r2SCAN+rVV10 gives GeSbAsSe5 (Pnma) a density of 5.20 g/cm³, an energy above competing phases of 12 meV/atom and a cohesive energy of 3.16 eV/atom.
r2SCAN+rVV10 gives Ge2Te3 (P-31m) a density of 5.22 g/cm³ and a cohesive energy of 3.15 eV/atom.
r²SCAN gives Fe2NiGa (P4/nmm) a density of 8.50 g/cm³, an energy above competing phases of 2 meV/atom, a cohesive energy of 4.41 eV/atom and a states at Fermi level of 0.52 per eV per atom.
r²SCAN gives AlTiTaN4 (P4122) a density of 6.79 g/cm³, an energy above competing phases of 187 meV/atom and a cohesive energy of 6.39 eV/atom.
r2SCAN+rVV10 gives CuTi2SbO6 (Amm2) a density of 5.45 g/cm³, an energy above competing phases of 156 meV/atom, a cohesive energy of 5.73 eV/atom and a states at Fermi level of 0.20 per eV per atom.
r²SCAN predicts that LuZrMnB6 (Pbam) has a density of 7.47 g/cm³, an energy above competing phases of 7 meV/atom, a cohesive energy of 6.41 eV/atom and a states at Fermi level of 0.13 per eV per atom.
r2SCAN+rVV10 predicts that HgNiSe2 (R-3m) has a density of 8.81 g/cm³, an energy above competing phases of 75 meV/atom, a cohesive energy of 3.02 eV/atom and a states at Fermi level of 0.41 per eV per atom.
r²SCAN gives Cs2PtGe3 (P63/mcm) (no spin) a density of 5.63 g/cm³ and a cohesive energy of 3.41 eV/atom.
r²SCAN gives Fe2GaGe (P4/mmm) a density of 7.94 g/cm³, a cohesive energy of 3.90 eV/atom and a states at Fermi level of 0.555 per eV per atom.
r2SCAN+rVV10 gives InSb (Pa-3) a density of 6.24 g/cm³, an energy above competing phases of 71 meV/atom, a cohesive energy of 2.85 eV/atom and a states at Fermi level of 0.03 per eV per atom. When InSb (F-43m) is measured, the density is 5.8 g/cm³ and the cohesive energy is 2.79 eV per atom (atomisation enthalpy).
r2SCAN+U gives YNi2F7 (P212121) a density of 4.93 g/cm³ and an energy above competing phases of 97 meV/atom.
r²SCAN predicts that Al2Ge (P-4m2) has a density of 3.11 g/cm³, an energy above competing phases of 214 meV/atom, a cohesive energy of 3.47 eV/atom and a states at Fermi level of 0.49 per eV per atom.
r²SCAN predicts that In2NbO5 (Pbcn) has a density of 6.19 g/cm³, an energy above competing phases of 68 meV/atom and a cohesive energy of 5.38 eV/atom.
r2SCAN+rVV10 predicts that Nb2S5 (P21/m) has a density of 4.17 g/cm³, an energy above competing phases of 99 meV/atom, a cohesive energy of 5.11 eV/atom and a states at Fermi level of 0.33 per eV per atom.
r2SCAN+U gives double perovskite La2FeCrO6 (P21/c) a density of 6.66 g/cm³ and an energy above competing phases of 4 meV/atom.
r²SCAN predicts that LaSc2Ge3 (Cmcm) has a density of 5.70 g/cm³, an energy above competing phases of 90 meV/atom, a cohesive energy of 4.77 eV/atom and a states at Fermi level of 0.51 per eV per atom.
r²SCAN gives GaZr3N5 (P21/m) (no spin) a density of 5.88 g/cm³ and a cohesive energy of 6.37 eV/atom.
r²SCAN gives Ba2Ge2Bi (P21/m) a density of 5.67 g/cm³ and a cohesive energy of 3.61 eV/atom.
PBEsol predicts that LiV4TlC42S8 (P3) has a density of 2.74 g/cm³, an energy above competing phases of 34 meV/atom and a states at Fermi level of 0.11 per eV per atom.
r²SCAN gives ZrTa3B6 (Amm2) a density of 11.30 g/cm³, an energy above competing phases of 16 meV/atom, a cohesive energy of 7.52 eV/atom and a states at Fermi level of 0.23 per eV per atom.
r2SCAN+U predicts that LiNiO2 (I41/a) has a density of 4.84 g/cm³ and an energy above competing phases of 4 meV/atom. As measured, LiNiO2 (R-3m) has a density of 4.8 g/cm³.
r2SCAN+rVV10 predicts that ScMnInBi3 (P4/mbm) has a density of 9.16 g/cm³, an energy above competing phases of 77 meV/atom, a cohesive energy of 3.23 eV/atom and a states at Fermi level of 0.30 per eV per atom.
r2SCAN+U predicts that MnVO4 (C2/c) has a density of 3.86 g/cm³ and an energy above competing phases of 0 meV/atom.
r2SCAN+U gives SrCuMn2O5 (P21/c) a density of 5.44 g/cm³ and an energy above competing phases of 42 meV/atom.
r²SCAN predicts that InGa2AlO6 (R3) has a density of 6.26 g/cm³, an energy above competing phases of 57 meV/atom and a cohesive energy of 5.15 eV/atom.
r²SCAN predicts that BaAl2O3(TeO3) (P1) has a density of 4.15 g/cm³, an energy above competing phases of 101 meV/atom and a cohesive energy of 5.46 eV/atom.
r²SCAN predicts that Mn3SnC (Pm-3m) has a density of 7.17 g/cm³, an energy above competing phases of -27 meV/atom, a cohesive energy of 4.21 eV/atom and a states at Fermi level of 0.77 per eV per atom.
PBEsol gives TiMn2GaC2 (P63/mmc) a density of 6.61 g/cm³, an energy above competing phases of -21 meV/atom and a states at Fermi level of 0.48 per eV per atom.
SCAN gives anti-CdCl2-type Cs2O a density of 4.65 g/cm³. Measurements on Cs2O (R-3m) find a density of 4.6 g/cm³ (anti-CdCl2 type, powder, directly observed, not X-ray density).
r²SCAN gives TiGe5 (P21/m) a density of 5.60 g/cm³, an energy above competing phases of 73 meV/atom, a cohesive energy of 4.16 eV/atom and a states at Fermi level of 0.16 per eV per atom.
r²SCAN predicts that Y4B (P2/m) has a density of 4.38 g/cm³, an energy above competing phases of 40 meV/atom, a cohesive energy of 4.68 eV/atom and a states at Fermi level of 0.78 per eV per atom.
r²SCAN predicts that TaRe2C2 (P-3m1) has a density of 16.75 g/cm³, a cohesive energy of 7.73 eV/atom and a states at Fermi level of 0.45 per eV per atom.